- Hf2ZrTiS8 (Pm): HSE06+D3 highest zone-centre vibration of the computed cell 367.4 cm⁻¹
- TiTa4 (R-3m), (0001)-plane biaxial strain: -3.6%: LDA volume 16 Å³ per atom